Simulation summary

formula	symmetry	method	remark	heat of formation [eV atom⁻¹]
MgLaIr2Ge2	No. 164	GGA-PBEsol	-	-0.68
K2TaNbO6	No. 44	LDA	doubtful: it includes the strain energy of another functional's geometry	-2.98
Sc2Se3	No. 12	r²SCAN+D3(BJ)	-	-1.94
Ga5AsSb4	R3m	PET-OMAD-S (machine-learned potential)	-	-0.14
Tl2In3Cl2Br3	No. 8	GGA-PBEsol	-	-0.79
ordered In0.8Al0.2As	No. 44	GGA-PBEsol	-	-0.24
Mg2Cd2ZnTe5	No. 44	GGA-PBEsol	-	-0.55
Mg2La2Sb2N	No. 139	LDA	-	-1.12
CaZr2Ir2	I4/mmm	mBEEF	-	-0.74
Mg2Zn2Se3Te	Cm	r²SCAN	-	-1.06
Na2Ta2SeS3	No. 156	PET-OMat-S (machine-learned potential)	-	-1.11
AlIn3Sb4	P-43m	LAK	-	-0.31
WPt	Pmma	TM	-	-0.22
Sc3AuO6	No. 2	LDA	doubtful: it includes the strain energy of another functional's geometry	-3.04
TiRu2RhAl2	No. 65	LAK	doubtful: it includes the strain energy of another functional's geometry	-0.94
YCu4Zn2	I4/mmm	LDA	-	-0.25
YSc2AlN4	Pmmm	PET-OMAD-S (machine-learned potential)	-	-1.73
BaPt4O8	No. 166	HSE	doubtful: it includes the strain energy of another functional's geometry	-0.67
Hf4BN3	Pm-3m	PET-OMAD-S (machine-learned potential)	-	-1.66
Sn3Se4	C2/m	PET-OMAD-S (machine-learned potential)	-	-0.38
ZnIn2	No. 140	LDA	-	0.03
LiAgIn2Se2S2	No. 5	AM05	-	-0.66
In5NP4	No. 160	r²SCAN	-	-0.20
InGa2AlP4	P3m1	r²SCAN+D3(BJ)	-	-0.49
SrPbCu2O2S2	No. 156	LDA	-	-1.20
Zr2ZnN	Cmcm	GGA-PBEsol	-	-1.15
LiMgAuSe2	No. 49	SevenNet-l3i5 (machine-learned potential)	-	-0.88
Y4N3	Pm-3m	optB88-vdW	-	-1.65
In4NP2Bi	No. 156	r²SCAN	-	0.00
VMo2P3	No. 155	LDA	-	-0.84
KScS2	R-3m	MS1	-	-1.93
Sr2ZnNAs	No. 11	r²SCAN+SOC	doubtful: it includes the strain energy of another functional's geometry	-1.00